DFT results

| Crystal | Symmetry | System | Functional | Remark | Result |
|---|---|---|---|---|---|
| 2H-WS$_{2}$ | P6$_{3}$/mmc, no. 194 | defect pair of a W vacancy defect and W-site Ta (VW–TaW) | r2SCAN | - | charge-state transition level (2−/1−) referenced to the VBM 0.52 eV |
| β-Ga2O3 | C2/m | Ge on Ga's site next to Si on Ga's site | HSE06 | - | pairing energy (energy cost of separating the pair) for Ge$_{\mathrm{Ga}}$[1+] + Si$_{\mathrm{Ga}}$[1+] -> (Ge$_{\mathrm{Ga}}$-Si$_{\mathrm{Ga}}$)[2+] -0.36 eV |
| (210) rocksalt NdN surface | - | terminated by half a layer of NdN over NdN | r2SCAN | - | surface energy per unit area 1.38 J m⁻² |
| (0001) rhombohedral ZrNb$_{3}$C$_{4}$ surface | R-3m, no. 166 | terminated by half a layer of Zr over C | r2SCAN | - | outward relaxation of surface Zr atoms relative to the slab center -0.25 Å |
| alpha-quartz SiO$_{2}$ | - | defect pair of O-site F and Si-site C (FO–CSi) | PBE0 | - | pairing energy (energy cost of separating the pair) for C$_{\mathrm{Si}}$[0] + F$_{\mathrm{O}}$[1+] -> (C$_{\mathrm{Si}}$-F$_{\mathrm{O}}$)[1+] 2.11 eV; pairing energy (energy cost of separating the pair) for C$_{\mathrm{Si}}$[0] + F$_{\mathrm{O}}$[1−] -> (C$_{\mathrm{Si}}$-F$_{\mathrm{O}}$)[1−] 0.93 eV |
| orthorhombic BaAgScS$_{3}$ | Pnma, no. 62 | Sc-on-Ba antisite defect (ScBa), in the growth environment that most promotes this defect | r²SCAN with HSE06 band edges | further charges may be stable | defect formation energy E^f for a mid-gap Fermi level 1.70 eV |
| monoclinic Cu$_{2}$In$_{2}$Te$_{3}$S | C2, no. 5 | Te-site F (FTe), Wyckoff position 2a (0, 0.76, 0) | HSE06 | - | charge-state transition level (1−/1+) referenced to the VBM 0.81 eV; charge-state transition level (1−/1+) under the CBM 0.18 eV |
| (0001) hexagonal Sc$_{5}$Sn$_{3}$Si surface | P6$_{3}$/mcm, no. 193 | terminated by half a layer of Sc$_{2}$Si over Sc$_{3}$Sn$_{3}$ | r2SCAN | - | direction-averaged surface stress (tensile positive) 0.5 N/m |